Computed values

At the r2SCAN+rVV10 level, Ga4GeSb2Te (I-42m, No. 121) (for T = 300 K) shows a wavenumber below which vibrational modes carry 50% of the heat current of 41 cm^-1 and a wavenumber below which vibrational modes carry 90% of the heat current of 83 cm^-1.

According to r2SCAN+rVV10, rock-salt BrNa (Fm-3m, No. 225) (for T = 300 K) has a wavenumber below which vibrational modes carry 50% of the heat current of 48 cm^-1 and a wavenumber below which vibrational modes carry 90% of the heat current of 88 cm^-1.